crystal & space group & theory & dNN(Cu–O) [Å] & dNN(Sc–O) [Å] & dNN(In–O) [Å] & dNN(Ba–O) [Å] \\
\hline
orthorhombic Ba₃Cu₃Sc₃InO₁₂ & I222 & r2SCAN & 1.94 & 2.01 & 2.10 & 2.68 \\